DFT results

interstitial H near the interface of monoclinic ZrO2(001) on amorphous SiO2, 0.7 Å into the amorphous SiO2 from interface 1, bonded to 1 O at charge +1, bonded to 1 Si at charge -1
functional: TASK
remark: one site in one model; its depth differs with its charge; the same calculation in HSE06 missed its lab check
transition level above valence band of monoclinic ZrO2 (+1/-1): 3.65 eV